First-principles data

Compound & Space group & System & Theory & Remark & Result \\
\hline
WMo5Al2 & P-4m2 & - & PET-OMat-S (machine-learned potential) & - & formation energy per atom -0.18 eV per atom \\
InGa$_4$N$_2$As$_3$ & R3m, #160 & - & PET-OMat-S (machine-learned potential) & - & G$_{Hill}$ 25.85 GPa; E$_{VRH}$ 69.06 GPa; elastic modulus C$_{11}$ 93.20 GPa; elastic modulus C$_{12}$ 57.47 GPa; elastic modulus C$_{13}$ 44.81 GPa; elastic modulus C$_{33}$ 160.8 GPa \\
V$_2$Ta$_3$Si$_4$ & P2$_1$/c, #14 & - & GAM & doubtful: it includes the strain energy of another functional's geometry & formation energy per atom -0.96 eV per atom \\
Zr$_4$CrN$_5$ & R-3m, #166 & +3.6% [0001] uniaxial strain, lateral dimensions fixed & TASK & - & net magnetic moment μ 0.25 μB per atom \\